compound & symmetry & expt. & functional & calculated energy gap [eV] \\
\hline
ordered Cs$_{0.5}$K$_{0.5}$LaO$_{2}$ & Pm & - & HSE06 & 4.8 \\
Ag$_{2}$YBiS$_{4}$ & R$\bar{3}$m & - & HSE06 & 1.5 \\
Ca2P2O7 & C2/m & Ca2P2O7 (phase not stated): optical gap 8.3 eV & HSE06 & 7.2 \\
Pb$_{2}$OSe & P2$_{1}$/m & - & HSE06 & 1.8 \\
K$_{2}$PdAs$_{2}$ & Cmcm & - & HSE06 & 1.5 \\
AgTaS3 & Cmcm & - & HSE06 & 0.5 \\
Li$_{2}$Mo$_{3}$Ir$_{15}$ & C2/m & - & r2SCAN & 0.0 \\
RbLuHfO$_{4}$ & P2/m & - & HSE06 & 5.7 \\
LiAsF6 & R-3 & - & HSE06 & 8.4 \\
Ge$_{2}$As$_{2}$Te$_{5}$ & P$\bar{3}$m1 & - & G0W0 with spin-orbit coupling & 0.4 \\
germanium difluoride & P2$_{1}$2$_{1}$2$_{1}$ & - & HSE06 & 5.2 \\
Zn$_{4}$In$_{3}$N$_{5}$F$_{2}$ & I$\bar{4}$m2 & - & r2SCAN+rVV10 & 0.5 \\